Simulation summary

r2SCAN predicts that tin at the Σ7 (0001) twist grain boundary in hexagonal close-packed ruthenium (substitutional at the most compressed Ru site, one solute per 1.33 nm²) (remark: this method missed its lab check) has an E_seg relative to a substitutional site in bulk Ru (negative if bound) of -0.04 eV.